DFT results

crystal & space group & case & functional & remark & effective mass of electrons [m_0] \\
\hline
monoclinic yttrium orthoniobate & - & +2.25% uniaxial strain along [001] & r²SCAN+rVV10 & doubtful & 1.63 \\
SnGe3Se4 & Pm & - & rev-vdW-DF2 & - & 0.22 \\
InAgTl$_{2}$Cl$_{6}$ & P$\bar{3}$m1, no. 164 & - & GGA-PBE & - & 0.98 \\
TaNbSb2O10 & Pm & +0.75% biaxial strain in the (100) plane & GGA-PBEsol & - & 0.52 \\
Nb$_{2}$CuNaO$_{6}$ & R3, no. 146 & - & GGA-PBE & doubtful & 1.44 \\
SnTiS$_{2}$Se$_{2}$ & P3m1, no. 156 & on the lattice of HfSnS2Se2 & r²SCAN+D3(BJ) & doubtful & 0.38 \\
SrCeO$_{3}$ (strontium cerium oxide) & P3m1, no. 156 & -3% biaxial strain in the (0001) plane, other dimensions held & r²SCAN & doubtful & 8.73 \\
β-quartz germanium(IV) oxide & - & - & r²SCAN+D3(BJ) & - & 0.40 \\